Simulation summary

| Crystal | Space group | System | Method | Remark | S-wave velocity of the polycrystalline material [km s⁻¹] | Debye temperature Θ_D from the average sound velocity [K] |
|---|---|---|---|---|---|---|
| SrVFeP2 | No. 119 | - | r2SCAN meta-GGA | doubtful | 2.749 | 345.1 |
| SrCa3MgIn3 | No. 166 | R-3m-ordered, unlike-pair fraction 50% | SevenNet-0 (machine-learned potential) | - | 1.574 | 168.9 |
| In2PAs | P-4m2 | - | PET-MAD-S 1.6 (machine-learned potential) | - | 2.271 | 251.8 |
| ordered W0.5Mo0.5Co4Al | No. 156 | - | GGA-PBEsol | - | 3.193 | 472.1 |
| Fe2Pd9Bi | No. 139 | I4/mmm-ordered, unlike-pair fraction 67% | SevenNet-l3i5 (machine-learned potential) | not the ground state | 2.286 | 305.8 |
| Ir3CuZn4 | Cmcm | - | SevenNet-0 (machine-learned potential) | - | 1.613 | 226.4 |
| Cs2NiF4 | No. 139 | - | HSEsol | - | 1.827 | 232.2 |
| Zr2MnIr2CuAl2 | Fmm2 | - | PET-OMat-S (machine-learned potential) | - | 2.542 | 341.1 |